| Formula | Case | Theory | Remark | Result |
|---|---|---|---|---|
| individual Ta atom on a free-standing 1H-MoSe₂ membrane with a defect cut from its upper face by removing one Mo and three Se atoms bonded to it | - | rev-vdW-DF2 on r2SCAN+rVV10 geometries | not checked against measurements; a trap on the path costs more to leave; leaving the opening costs more | penetration barrier from above, relative to the landing site 0.85 eV; Ea for penetration of the sheet from below, from the landing site 1.19 eV |
| a-InGaZnO (In:Ga:Zn = 1:3:2) | O atom (bonded to 2 Ga and 1 Zn; 3.36 Å from the defect) at an O vacancy holding one H (charge +1; as H on metal; the missing O was bonded to 2 Ga and 2 Zn; nearest metals Zn at 1.7 Å, Ga at 1.9 Å, Ga at 2.3 Å, Zn at 2.4 Å and Ga at 3.4 Å) | HSE06 on r2SCAN geometries | such values missed their lab check; a learned potential made the glass | ¹⁷O quadrupolar coupling constant C_Q 4.73 MHz |